First-principles data

Q: What does rVV10 give for BiAlO3 (R3m) (at 2.5 GPa) (remark: doubtful: it includes the strain energy of another functional's geometry)?
A: The enthalpy relative to the R3c structure is 14.09 meV/atom.